compound; space group; functional; shear modulus [GPa]; Young's modulus [GPa]
Na4SeO5; P-1; r²SCAN; 37; 89
Ag₂GeS₃; Cmc2₁; r²SCAN+rVV10; 13; 36
CaY₂Te₄; P2/m; r²SCAN+rVV10; 25; 60
LiZn₂AlSe₄; I4̄2m; r²SCAN+rVV10; 25; 65
Cu3Au-type TiZn₃; -; r²SCAN; 47; 124
CrIrSb₄C₆O₆F₂₆; P1; r²SCAN+rVV10; 6; 16
Ho4Tl5; P63/mcm; r²SCAN; 25; 66
Ti4Al3C6; P63/mmc; r²SCAN; 167; 399
SiAs; P-3m1; r²SCAN+D4; 23; 58
Ti3O; P312; r²SCAN; 75; 195
Ba₂ZnN₂; I4/mmm; r²SCAN; 25; 65
Zn₁₆CrHf₇O₃₂; C2/m; r²SCAN; 49; 126
KAg₇Cd₄Ge₄S₁₆; P1; r²SCAN; 13; 35
Li₃Mg; Pmm2; r²SCAN+rVV10; 8; 21
LiCoN; Pmma; r²SCAN; 62; 151
Cs₂(NO₂)(NO₃); Ima2; r²SCAN; 8; 22
YHf₃O; Pm3̄m; r²SCAN; 56; 145
Cu₃TiS₄; I4̄2m; r²SCAN+rVV10; 13; 38
VCuAl₂; P4/mmm; r²SCAN; 71; 179
Sr₃Cu₂Sc₂O₅S₂; I4/mmm; r²SCAN; 51; 131
Pt₂SnSb₂Te; P2₁; r²SCAN; 49; 128
TbAu₂Al₂; P4/nmm; r²SCAN; 41; 109
PbMn₁₅O₄F₂₄; Cm; r²SCAN+U; 34; 93
Ba₃Cr₂S₆; R3̄c; r²SCAN; 33; 83
Ba₂MgCl₆; P2₁/c; r²SCAN+rVV10; 12; 33
CrNbI₆; R3; r²SCAN; 6; 15
Sc₂AlSe; Cmcm; r²SCAN; 45; 113
CsAg₂InS₃; P2₁/c; r²SCAN+rVV10; 16; 42
CsCl-type HoCd; -; r²SCAN; 31; 80
Y₂₄Cu₇MoO₄₈; P1; r²SCAN+U; 68; 177
W₇Mo; Im3̄m; GGA-PBEsol; 153; 396
Y₆C₂N; C2/m; r²SCAN+rVV10; 32; 83